Simulation summary

Calculations on Ti on Hf's site next to Y on Hf's site in HfO2 (Pca21) (charge 0, spin 1/2, about C1 symmetry, nucleus: Ti with 7 O at 1.88 to 2.29 Å, part of the defect, 2.15 Å from the atom with the most spin) with r²SCAN on HSE06 geometries (remark: a lower, rearranged state exists; the electron may be partly the host's own) yield a Voronoi spin population of the atom of -0.033 electrons.
Calculations on Cr at the Si position in 3C-carborundum (3C polytype, charge 0, spin 1, about Td symmetry, nucleus: Si with 4 C at 1.89 Å, 4.36 Å from the atom with the most spin, mean of 6 alike) with DD-PBE0 on HSE06 geometries yield a Voronoi spin population of the atom of 0.000 electrons.
Calculations on Rh in an interstitial position in Si (elemental silicon) (charge +1, spin 1, about Td symmetry, nucleus: Rh with 10 Si at 2.45 to 2.75 Å, part of the defect and with the most spin) with HSE yield a Voronoi spin population of the atom of 0.852 electrons, a s-orbital spin population in the atom's PAW sphere of 0.002 electrons, a PAW-sphere p spin population of the atom of -0.003 electrons and an integrated d spin density inside the atomic PAW sphere of 0.851 electrons.